First-principles data

DFT-PBEsol run on YLuSi2O7 (C2) finished: m_e* = 0.48 m₀
DFT-PBE run on ordered Sc₀.₈Ga₀.₂N (C2/m), biaxial ε_∥ = +1%, (100) plane finished: m_e* = 0.32 m₀
DFT-PBEsol run on Ca₂MgHgN₂I₂ (Cmm2) finished: m_e* = 0.40 m₀
PBE+D3 run on cesium lead iodide (CsPbI₃) (I4/mcm), +3.6% [100] uniaxial strain, lateral dimensions fixed finished: m_e* = 0.18 m₀
GFN1-xTB (tight binding) run on SnSi₅C₆ (P3m1) finished: m_e* = 0.77 m₀
DFT-PBE run on ordered Ge₁.₅Si₁.₅N₄ (R3), (101̄0) biaxial strain, ε_∥ = +2.4%, ε_⊥ = 0 finished: m_e* = 0.30 m₀
DFT (LDA) run on ordered Ge₀.₅Si₀.₅O₂ (Cmmm), pressure: 3 GPa finished: m_e* = 0.37 m₀
DFT-PBE run on GeScSbTe₄, atomically thin sheet finished: m_e* = 0.42 m₀
DFT (r2SCAN) run on Na₃LiZn₂S₄ (Imm2), +1.6% [100] uniaxial strain finished: m_e* = 0.26 m₀
DFT-PBEsol run on MgZnSc₄O₈ (F4̄3m), cell parameters taken from MgZnGa₄O₈ finished: m_e* = 0.76 m₀
DFT-PBEsol run on cubic CsPbBr3 (Pm-3m), -0.8% uniaxial strain along [111] (remark: doubtful: the result may have an error that comes from the set-up or the analysis) finished: m_e* = 0.20 m₀
LAK run on Al₂B₃N₃P₂ (Cm) finished: m_e* = 0.49 m₀
DFT (r2SCAN) run on CuAlAsCl (R3m) finished: m_e* = 0.24 m₀
DFT (LDA) run on Ge₃N₂O₃ (Cmc2₁) finished: m_e* = 0.20 m₀
rSCAN run on MoSeTe (P6̄m2) finished: m_e* = 0.70 m₀
WC run on Sr2OCl2 (Cmmm), on the lattice of Sr2OBr2 finished: m_e* = 0.56 m₀
DFT-PBE run on Sn₂GeSiO₈ (Pmmm) finished: m_e* = 0.20 m₀
RPBE run on Ge4S2SeTe (Cm), +1.5% uniaxial strain along [001] (remark: doubtful: it relaxed to a cell whose proportions differ from the given one's by over 8%) finished: m_e* = 0.29 m₀
revPBE run on CsAgF₂ (P4/mmm) finished: m_e* = 0.45 m₀
mBJ run on moissanite-6H (silicon carbide), biaxial ε_∥ = +0.8%, (0001) plane finished: m_e* = 0.54 m₀; vs measured: unstrained SiC (6H, P63mc): electron mass 0.61 m_e
vdW-DF-C09 run on Al2O3 (P3121) finished: m_e* = 0.38 m₀
DFT-PBE run on cadmium pyroborate (Cd₂B₂O₅) (P1̄) finished: m_e* = 0.43 m₀
DFT-PBEsol run on Sr₂CrN₃ (P1̄), pressure: 6 GPa finished: m_e* = 1.11 m₀
DFT-PBE run on InAlO₃ (C2/m) finished: m_e* = 0.28 m₀